Calculated properties

formula; symmetry; theory; remark; result
orthorhombic C6H8MnN2O4S; Cmcm; r²SCAN+rVV10 shifted to the HSE06 gap; -; "energy at which direct absorption first reaches 1 per micrometre 4.11 eV; calculated onset–gap separation (E_onset − E_gap) 0.00 eV; energy at which direct absorption first reaches 10 per micrometre 4.31 eV; absorption coefficient at 589 nm from direct transitions 0.00 per μm; photovoltaic efficiency limit of a 0.5 μm film from direct optical transitions 0.0 %"
AuSeO4; P-1; r²SCAN+rVV10; -; "CB effective mass mn* within the layers 2.5 m0; conduction-band density-of-states effective mass 6.3 m0; effective DOS Nc (T = 300 K) 3.9e+20 per cm³; energy separation between the two lowest conduction bands 1.94 eV; effective mass of holes 4.1 m0; effective hole mass in the layer plane 3.4 m0"
triclinic InZn2F8; P-1; r²SCAN+rVV10; -; "elastic tensor component C11 138 GPa; elastic tensor component C12 21.4 GPa; elastic tensor component C13 35.7 GPa; elastic tensor component C22 39.8 GPa; elastic tensor component C23 29.7 GPa; elastic tensor component C33 97.2 GPa"
TlHIBr; R3m; r²SCAN+rVV10 shifted to the HSE06 gap; -; "energy at which direct absorption first reaches 1 per micrometre 4.28 eV; calculated onset–gap separation (E_onset − E_gap) 0.35 eV; energy at which direct absorption first reaches 10 per micrometre 4.38 eV; absorption coefficient at 589 nm from direct transitions 0.00 per μm; photovoltaic efficiency limit of a 0.5 μm film from direct optical transitions 0.0 %"
monoclinic Ag2Mg3La2; C2/m; r2SCAN; metallic, and in good metals electrons carry most of the heat; "B/G 2.41; longitudinal acoustic velocity 3.79 km s⁻¹; transverse speed of sound 1.96 km s⁻¹; average sound speed v_avg 2.19 km s⁻¹; Debye temp. 221 K; lower limit of lattice thermal conductivity 0.49 W/(m K)"
orthorhombic IrCuAgO4; Imma; HSE06; -; calculated smallest direct gap 0.45 eV
Tm5In3; P63/mcm; r2SCAN; -; ρ_calc 8.95 g/cc
cubic PdFe3; Fm-3m; r2SCAN; -; "elastic tensor component C11 234 GPa; elastic tensor component C12 151 GPa; elastic tensor component C44 93.5 GPa"
BaSrZr2O6; Cmmm; r2SCAN; -; "B/G 1.64; longitudinal acoustic velocity 7.02 km s⁻¹; transverse speed of sound 4.07 km s⁻¹; average sound speed v_avg 4.52 km s⁻¹; Debye temp. 552 K; lower limit of lattice thermal conductivity 1.4 W/(m K)"
triclinic Hf2CuCs3Te10; P-1; r2SCAN; -; non-SOC r2SCAN band gap 1.35 eV
tetragonal AuCu5Pd4; P4/mmm; r2SCAN; -; total DOS at the Fermi energy calculated with SOC 0.29 per eV per atom
orthorhombic TiPS; Immm; r2SCAN; -; "partial DOS of Ti 3d states at EF per eV and Ti atom 0.23; partial DOS of P 3p states at EF per eV and P atom 0.097; partial DOS of S 3p states at EF per eV and S atom 0.049"
CsMn2GeI8; C2/m; r²SCAN+U+rVV10; -; formation energy from the elements -0.72 eV atom⁻¹
monoclinic PuInTl2Br8; P2/m; r²SCAN+rVV10; -; net magnetization 0.14 T
monoclinic SnCr2CsO8; C2/m; r²SCAN+U; -; cell volume per atom 17.5 A^3/atom
tetragonal PuPaS4; P4/mmm; r2SCAN; -; formation energy from the elements -1.98 eV atom⁻¹